densified a-SiO$_{2}$, one CO molecule, at rest in the lowest-energy site of one cell, centered 2.99 Å from the nearest atom of the pristine glass, shortest O–O contact 2.91 Å by r²SCAN+rVV10 (remark: the glass is a bond-switching model) => net molecular charge (Bader) -0.01 e, molecular bond distance d$_{mol}$ 1.134 Å, greatest distance moved by any atom of the glass 0.09 Å, strain energy stored in the glass 0.02 eV